Neutral Vac_Ti (site 1 of 3) in Ti₃HfCN₃ (R3m, no. 160) (under +4.5% of biaxial strain in the (0001) plane, 32-atom cell, from the pure elements) was studied in GGA-PBEsol, where its defect formation enthalpy ΔHf equals 3.65 eV.

Within GGA-PBE, neutral Vac_Cu in KCuH₃ (I4/mcm, no. 140) (30-atom cell, from the pure elements) is found to have a defect formation enthalpy ΔHf of 0.60 eV.